Calculated properties

crystal	space group	method	result
Lu5GaS9	P-1	r2SCAN	hole effective mass at 9° from the normal to the ac plane 0.48 m_e; hole effective mass at 16° from [101] 1.5 m_e; hole effective mass at 3° from [10−1] 2.2 m_e
CdInCrO4	Imma	r²SCAN+U	ΔEf -1.9 eV atom⁻¹
Bi2SmTl3Se6	No. 12	r²SCAN+rVV10	CBM effective mass 0.24 m_e
CoTmCsS3	No. 63	r²SCAN+rVV10	non-4f contribution to the total magnetic moment 0.00 μB per formula unit
Pb2UF8	I4/mmm	r²SCAN+U	average QTAIM charge of Pb 1.65 e; average QTAIM charge of U 2.89 e; average QTAIM charge of F -0.78 e
IrPr2K2O7	No. 167	r2SCAN	EFG Vzz (K) -3.58 ×10²¹ V/m²; ηQ(K) 0.00; unsigned quadrupole coupling constant (QCC) of K 5.22 MHz; highest nuclear quadrupole resonance frequency of potassium 2.61 MHz
alpha-Al3Y	-	r2SCAN	⟨ε2^inter⟩ (800–2500 nm) 31
SnAlMg6	No. 38	r2SCAN	3p-projected local density of states at the Fermi level per eV per aluminum atom 0.41; 5s-projected local density of states at the Fermi level per eV per tin atom 0.036; 5p-projected local density of states at the Fermi level per eV per tin atom 0.41